DFT results

| Compound | Symmetry | Functional | Result |
|---|---|---|---|
| Sc₃MgPtP₅ | P3m1 | r2SCAN+rVV10 | D_calc 4.62 g/cm3; formation energy ΔEcp relative to the most competing phases 102 meV atom⁻¹; E_coh per atom 5.08 eV per atom; density of states at the Fermi level 0.15 per eV per atom |
| Cr₂SnBi₄ | P1̄ | r2SCAN+rVV10 | largest site-resolved magnetic moment 3.02 μ_B; magnetization 0.00 T; absolute DOS spin polarization at EF 13 % |
| Sc₂Ga₃N₅ | P6₃/mmc | r2SCAN | V/N 11.9 Å^3/atom |
| Mn₄Fe₃Sb₃ | P3̄m1 | r2SCAN+rVV10 | net magnetization 2.26 Bohr magnetons per atom |